Simulation summary

Within r²SCAN, the non-dissociated screw dislocation in cubic Ge (space group No. 227) (Burgers vector 1/2⟨110⟩, line along ⟨110⟩, core structure: glide set, reconstructed with a double period, dipole array with cores 20 Å apart) (remark: not checked against measurements) is found to have a smallest Ge-Ge bond distance in the core region of 2.40 Å and a d_max(Ge–Ge) at the core of 2.64 Å.